Q: What does ωB97X-D3(BJ) give for an intermediate in the gas-phase ligand-exchange reaction HfI4 + BCl3 → HfClI3 + BCl2I (singlet spin state, old bonds retained alongside the new)?
A: The molar entropy at 298 K and 1 bar referenced to the isolated reactants is -166.5 J/(mol K), the Hf–Cl bond length (additional bond between the reactants) is 2.69 angstrom, the Mayer bond order (MBO) of the additional Hf–Cl bond linking the reactants is 0.42 and the total Hirshfeld charge of the reactant 1 fragment is 0.03 e.

Task: estimate the DFT (r2SCAN) result for one Y interstitial in organosilicate glass (SiCOH) with one CH3 per Si (charge state q = +1, electron chemical potential at midgap, average over the cells' most stable sites) (remark: not checked against measurements; the glass is a bond-switching model).
Answer: solution energy relative to bulk Y -0.70 eV and incorporation energy relative to an isolated Y atom -4.81 eV

Task: estimate the LAK with a full core hole on r2SCAN geometries result for an O atom (neighbours Zn at 1.89 Å (which has 2 O), Zn at 1.92 Å (4 O), Zn at 1.95 Å (4 O); 2.8 Å from the defect) at an O vacancy (charge 0; the missing O was bonded to 4 Zn; nearest metals Zn at 1.4 Å, Zn at 1.4 Å, Zn at 1.7 Å, Zn at 3.1 Å and Zn at 3.4 Å) in a-Ga-Zn-O (cation ratio Ga:Zn = 1:2) (1 eV smearing, energy calibration from the experimental ZnO peak position) (remark: not checked against measurements; a learned potential made the glass).
Answer: peak absorption cross section at the oxygen K edge (1st peak out of 3) 0.87 Mb, O K-edge XAS peak cross-section (peak 2 of 3) 0.93 Mb and O K-edge XANES peak cross-section (peak 3 of 3) 0.49 Mb

Task: estimate the HISS result for an N vacancy with added F near the interface of Al2O3 on Al0.25Ga0.75N(0001) (1.5 Å into the Al0.25Ga0.75N from interface 1, the Ga face, (0001), of Al0.25Ga0.75N against Al2O3) (remark: one site in one model; shallow levels aren't counted).
Answer: stable charge state q at EF = EV (Al0.25Ga0.75N) 2 e and thermodynamically stable charge state at EF = E_CBM in Al0.25Ga0.75N 0.00 e

Task: estimate the r2SCAN+rVV10 result for the Pt(111)/w-AlN(0001)/Pt(111) capacitor in short circuit (8 cation planes thick, fcc Pt strained to fit the film, abrupt single-domain model, with 1/3 N removed and 1/3 O added for each outermost cation at its top interface, at the top electrode) (remark: this method missed its lab check; an electrode reconstructed; includes any change in the interface's bonding).
Answer: change in the interfacial barrier EC − EF on ferroelectric switching (P away from minus toward the electrode) 0.72 eV and effective electrode screening length (λ_eff) 0.024 angstrom

Q: What does PBEsol on r2SCAN geometries give for Ga migration by the vacancy mechanism in TiN (space group Fm-3m) (on N's site, paired with a vacancy of N) (remark: not checked against measurements; activation energies built on it missed their lab check)?
A: The migration barrier in all three dimensions is 2.83 eV and the highest transition-state energy among the impurity hops, referenced to the ground-state impurity–vacancy complex is 2.33 eV.

Q: What does r2SCAN+rVV10//rev-vdW-DF2 give for NH3(ads) on Ir(111) precovered with cyclopentadienyl (Cp) groups at 1.2 per nm² (cell cross-section 1.61 nm^2) (remark: the same calculation in rev-vdW-DF2 missed its lab check on clean surfaces; the clean surface's cell may differ in width)?
A: The E_ads − E_ads(clean surface), positive if weaker is 0.28 eV.

Q: What does ωB97M-V//ωB97X-D3(BJ) give for gaseous MoCl5(NiPr2) (name: pentachloro(diisopropylamido)molybdenum) (remark: spin-contaminated)?
A: The energy of the optimised anion relative to the vertically formed anion is -0.53 eV.

Task: estimate the r2SCAN on rescaled RPBE geometries result for interstitial S in Co (space group P63/mmc) (ferromagnetic, under 1 bar of S2, if no compound forms) (remark: not checked against measurements; this functional tends to overestimate metals' moments).
Answer: log₁₀ solubility of S (S/host atomic ratio) at 100 °C -33.8, log₁₀ solubility of S (S/host atomic ratio) at 400 °C -20.7 and log₁₀ solubility of S (S/host atomic ratio) at 800 °C -14.5

Q: What does ωB97M-V//ωB97X-D3(BJ) give for the exchange reaction SnH(CH3)3(g) + AlH3(g) → SnH2(CH3)2(g) + AlH2(CH3)(g)?
A: The quantum tunnelling correction factor at 100 °C from the Eckart model for the highest transition state is 1, the quantum tunnelling correction factor at 200 °C from the Eckart model for the highest transition state is 1, the quantum tunnelling correction factor at 300 °C from the Eckart model for the highest transition state is 1 and the quantum tunnelling correction factor at 400 °C from the Eckart model for the highest transition state is 1.

Q: What does HSE06 ΔSCF on r2SCAN geometries give for an O atom (neighbours Ga at 2.08 Å (which has 5 O), In at 2.17 Å (4 O), In at 2.25 Å (5 O), In at 2.32 Å (6 O); 3.05 Å from the defect) at an O vacancy (charge +2; the missing O was bonded to 3 In; nearest metals In at 2.3 Å, In at 2.6 Å, Ga at 2.9 Å, In at 3.3 Å and Ga at 3.4 Å) in a-In-Ga-O (cation ratio In:Ga = 2:1) (remark: not checked against measurements; a learned potential made the glass; without the cell's charged background, about 0.2 eV higher per unit of positive charge)?
A: The O 1s binding energy relative to the average for oxygen in the defect-free film is 0.04 eV.

Q: What does DFT (r2SCAN) give for brittle cleavage parallel to the (111) crystallographic plane of SrF2 (strontium fluoride) (space group Fm-3m) (cubic fluorite phase, cleavage between two adjacent F planes spaced 1.67 Å apart)?
A: The energy per unit area to pull the two half-crystals rigidly apart by 0.15 Å is 0.047 J m-2, the energy per unit area to pull the two half-crystals rigidly apart by 0.3 Å is 0.148 J m-2, the energy per unit area to pull the two half-crystals rigidly apart by 0.41 Å is 0.232 J m-2, the energy per unit area to pull the two half-crystals rigidly apart by 0.45 Å is 0.263 J m-2, the energy per unit area to pull the two half-crystals rigidly apart by 0.6 Å is 0.374 J m-2 and the energy per unit area to pull the two half-crystals rigidly apart by 0.8 Å is 0.503 J m-2.